Computed values

[GGA-PBEsol] C40 VSi2 [P6422]: formation energy = -0.58 eV/atom [measured: formation enthalpy = -122 kJ/mol, or -0.422 eV/atom (298 K, Knudsen effusion mass spectrometry)]
[GGA-PBEsol] Y3AgAl3Ge2 [P-62m]: formation energy = -0.69 eV/atom
[BLYP] BaPtAuBi2 [P21/m] (remark: doubtful: it includes the strain energy of another functional's geometry): formation energy = -0.57 eV/atom
[mBEEF] Hf3Zr4TaN8 [P3m1] (remark: doubtful: it includes the strain energy of another functional's geometry): formation energy = -1.70 eV/atom
[MACE-MPA-0 (machine-learned potential)] YZnSbO [P4/nmm]: formation energy = -1.72 eV/atom
[rev-vdW-DF2] IrPt2S6 [C2/m], 2D sheet, 1 layer: formation energy = -0.39 eV/atom
[GGA-PBEsol] CaRuB [P4/nmm]: formation energy = -0.29 eV/atom
[SCAN+rVV10] Sb2SSeTe [Cm], 2D sheet, 1 layer (remark: doubtful: it includes the strain energy of another functional's geometry): formation energy = -0.13 eV/atom
[r²SCAN] KBaBi [P63/mmc]: formation energy = -0.93 eV/atom
[r²SCAN] Hg5Se3Te2 [Imm2]: formation energy = -0.22 eV/atom
[PET-OMAD-S (machine-learned potential)] SrScAs [P4/nmm] (remark: doubtful: it relaxed to a cell whose proportions differ from the given one's by over 8%): formation energy = -0.94 eV/atom
[MS2] Hf2N2Se [Immm] (remark: doubtful: it includes the strain energy of another functional's geometry): formation energy = -1.71 eV/atom
[r²SCAN] Cu2AlGaSeTe3 [Cm]: formation energy = -0.42 eV/atom
[HSE] CoNiZnGe [F-43m] (remark: doubtful: it includes the strain energy of another functional's geometry): formation energy = -0.24 eV/atom
[r2SCAN+SOC] Cu3Sn [Pm-3m] (remark: doubtful: it includes the strain energy of another functional's geometry): formation energy = 0.07 eV/atom [measured: Cu3Sn (orthorhombic Cu3Ti type, Pmmn): formation enthalpy = -32.8 kJ/mol]
[WC] Fe4Si7Ge [Imm2] (remark: doubtful: it includes the strain energy of another functional's geometry): formation energy = -0.21 eV/atom
[SOGGA] Ti2TaSb [P4/mmm] (remark: doubtful: it includes the strain energy of another functional's geometry): formation energy = -0.38 eV/atom
[optB88-vdW] AgHgSI [Pmma] (remark: doubtful: it relaxed to a cell whose proportions differ from the given one's by over 8%): formation energy = -0.56 eV/atom
[LDA] ZrFeNi4 [F-43m] (remark: doubtful: it includes the strain energy of another functional's geometry): formation energy = -0.26 eV/atom
[PET-MAD-S 1.6 (machine-learned potential)] Sr4AuGa [P4/mmm]: formation energy = -0.43 eV/atom
[r2SCAN+SOC] Ba4Ru4As3P [I4mm]: formation energy = -0.83 eV/atom
[GGA-PBEsol] TiW2CrN2 [P4mm]: formation energy = -0.77 eV/atom
[r²SCAN] SrCaIr3Rh [R3m]: formation energy = -0.41 eV/atom
[TM] Sr3Fe2PbO9 [P-3m1] (remark: doubtful: it includes the strain energy of another functional's geometry): formation energy = -1.98 eV/atom